Simulation summary

Calculations on Ti₂Pd₂Au₃ (space group #12) with r²SCAN yield a ρ × λ (worst axis) of 36.3 ×10⁻¹⁶ Ω m². Calculations on La₈Ge₃PTe₄ (space group #166) with r2SCAN+rVV10 yield a ρ × λ (worst axis) of 54.8 ×10⁻¹⁶ Ω m². Calculations on Rh₂Pd₃Pt₂ (space group #12) with r²SCAN yield a ρ × λ (worst axis) of 9.86 ×10⁻¹⁶ Ω m² and a spin polarisation of the current of 15 %. With r²SCAN, we obtain for MgRuAs (space group #189) a ρ × λ (worst axis) of 58.4 ×10⁻¹⁶ Ω m². Calculations on Cu₂Au₄Zn (space group #139) with r²SCAN yield a ρ × λ (worst axis) of 15.7 ×10⁻¹⁶ Ω m². Calculations on YGaGe (space group #9) with r²SCAN yield a ρ × λ (worst axis) of 91.7 ×10⁻¹⁶ Ω m². With r²SCAN, we obtain for MnRhIr₂ (space group #123) a ρ × λ (worst axis) of 8.20 ×10⁻¹⁶ Ω m². Calculations on Ca₅Mg₂In (space group #55) with r²SCAN yield a ρ × λ (worst axis) of 29.2 ×10⁻¹⁶ Ω m².